Simulation summary

According to rev-vdW-DF2, cyclo[C(CH)CHCHCHCH] adsorbed on Ir(211) has a shortest C-Ir distance (adsorbate C, surface Ir) of 1.99 Å and a maximum C–C bond distance in the adsorbate of 1.50 Å.